First-principles data

compound & symmetry & system & observed & functional & remark & result \\
\hline
tetragonal tin antimonide & I$\bar{4}$m2, #119 & (100) surface plane, thickness t = 11.9 Å & - & DFT (PBEsol) & - & mean nearest-neighbour (NN) spacing 2.931 angstrom; extent of the slab's atomic coordinates along the surface normal 9.635 angstrom; min. internuclear distance 2.912 angstrom \\
monoclinic manganese thiophosphate & C2/m, #12 & Ti incorporated on the Mn sublattice, 1 out of 6 & - & DFT-LDA & - & M$_{tot}$ per cell 3 μ_B; max. atomic spin moment m$_{s}$ 4.286 μ_B \\
zinc-blende aluminium nitride & - & (110) surface plane, thickness t = 7.7 Å & AlN (P63mc): ionisation energy = 9.5 eV (air-exposed epitaxial film, unchanged after sputter and anneal, synchrotron ARUPS) & r2SCAN meta-GGA & - & ionization potential 5.71 eV \\
AuCu3-type LuGa$_{3}$ & - & neutral Ga on the Lu site, supercell of 32 atoms, under gallium-rich conditions & - & MACE-MPA-0 (machine-learned potential) & - & ΔE$_{f}$ 0.63 eV \\
Sn2GeSi3N8 & Pm & neutral Ge-on-Si antisite (site 2 of 3), 28-atom cell & - & DFT (PBEsol) & - & average outward breathing displacement of the defect's nearest neighbours 0.083 angstrom; max. displacement of host atoms 0.100 angstrom \\
orthorhombic ordered VTa$_{0.5}$Nb$_{0.5}$O$_{4}$ & C222, #21 & - & - & SCAN & - & density of states N(E) averaged over approximately E$_{F}$ ± 0.4 eV 0.240 states/eV per atom; electron spin polarization in an energy window around E$_{F}$ 90.65 %; max. atomic spin moment m$_{s}$ 1.839 μ_B \\
ZnGa2S4 & R-3m & sheet, 2 layers & - & DFT-LDA & - & direction-averaged hole mass m$_{h}$ (harmonic mean) 0.565 m0 \\
cubic Al1 Mn3 & Fm$\bar{3}$m, #225 & (110) surface plane, thickness t = 4.0 Å & - & DFT-LDA & not the ground state; doubtful & work function φ 4.81 eV \\
monoclinic Bi1 Cd2 Ga2 S8 Sb1 & C2, #5 & - & - & r2SCANh & doubtful: it includes the strain energy of another functional's geometry & CdBiGaS$_{4}$–CdSbGaS$_{4}$ mixing energy (I$\bar{4}$ endmembers as reference) 0.390 meV/atom \\
Mg4SnSiO8 & F-43m & - & - & rigid-ion Morse (force field) & - & bulk modulus K 149 GPa \\
rhombohedral ordered K$_{2}$Se$_{0.5}$Te$_{0.5}$ & R$\bar{3}$m, #166 & (11$\bar{2}$0) surface plane, thickness t = 11.1 Å & - & HSE06@PBE & - & calculated VBM–CBM gap 2.51 eV \\
cubic Fe1 Ge1 O6 Pb1 Ta1 & F$\bar{4}$3m, #216 & - & - & DFT (PBE) & - & net magnetic moment μ 0.25 μB/atom \\
cubic Co1 Ti1 & Pm$\bar{3}$m, #221 & (110) surface plane, thickness t = 8.3 Å & - & DFT (PBE) & doubtful & net magnetic moment μ 0.12 μB/atom \\
AlCu & R-3m & Zn substituting for Al, 1 in 16 & - & DFT-LDA & doubtful: it includes the strain energy of another functional's geometry & energy of substitution 0.19 eV \\
GaAlInP2As & Cm & - & - & r2SCAN meta-GGA & - & formation energy per atom -0.50 eV atom⁻¹ \\
monoclinic Ba$_{2}$BiTaO$_{6}$ & - & - & - & MACE-MPA-0 (machine-learned potential) & - & formation energy per atom -2.70 eV atom⁻¹ \\